DFT results

formula & case & theory & remark & energetically favoured charge state with E$_{F}$ at the top of the Si$_{0.75}$Ge$_{0.25}$ valence band [e] & q(E$_{F}$ = E$_{CBM}$), Si$_{0.75}$Ge$_{0.25}$ [e] \\
\hline
H_i near the SiO$_{2}$/Si$_{0.75}$Ge$_{0.25}$(110) interface, Si$_{0.75}$Ge$_{0.25}$ strained to Si & 0.2 Å inside the Si$_{0.75}$Ge$_{0.25}$ from interface no. 1, bonded to 1 Si for the +1 charge state, to 1 Si for the -1 charge state & TASK & one site in one model; shallow levels aren't counted; its rebonding leaves an atom further out short of a bond; its depth differs with its charge & 1 & -1 \\
Si vacancy near the interface of coherently strained Si$_{0.75}$Ge$_{0.25}$ on a Si(001) substrate & z = 3.4 Å into Si, with z = 0 at interface 1 & DFT (r2SCAN) & one site in one model; shallow levels aren't counted; a nearby site is lower; a lower state of another sort isn't counted & 0.00 & -2 \\